First-principles data

At the r2SCAN+rVV10 level, Si<sub>0.696</sub>C<sub>0.217</sub>N<sub>0.087</sub>:H glass (8 at.% H, ρ = 2.580 g/cm³) (remark: a learned potential made the glass) shows a glass-limit thermal conductivity at 300 K from Cahill's formula of 1.4 W m⁻¹ K⁻¹, a Cahill–Pohl κ<sub>min</sub> in the high-temperature limit of 1.8 W m⁻¹ K⁻¹, a longitudinal sound velocity of 8.73 km s⁻¹ and a shear-wave velocity V<sub>S</sub> of 5.18 km s⁻¹. At the r2SCAN+rVV10 level, TaSiHfO<sub>x</sub> glass (Ta:Si:Hf = 58:25:17) (remark: a learned potential made the glass) shows an average Hf Born effective charge Z* of 4.97 e, an average O Born effective charge Z* of -2.22 e, an average Si Born effective charge Z* of 3.81 e and an average Ta Born effective charge Z* of 5.65 e. According to r2SCAN+rVV10, Ge–Te–Se glass (46 at.% Ge, 5 at.% Te and 49 at.% Se) (remark: a learned potential made the glass) has a vibrational specific heat (harmonic, T = 500 K) of 0.312 kJ/(kg K) and a vibrational specific heat (harmonic, T = 600 K) of 0.314 kJ/(kg K). According to r2SCAN, interstitial Li in amorphous AlN (mean over sites) (remark: the same calculation in HSE06 failed its lab check in oxides; a learned potential made the glass) has a charge-state transition level (1+/0) referenced to the VBM of 2.34 eV.